When neutral hydrogen in an interstitial position (H_i) in fluorite-type SrCl2 (24-atom supercell) is calculated with r²SCAN (remark: doubtful), the largest single-site spin moment (m_max) is 0.828 μB.
When a (001)-oriented film of GdSb (thickness ~9 Å, Y replacing the outermost Gd atoms) is calculated with LDA, the largest single-site spin moment (m_max) is 6.778 μB.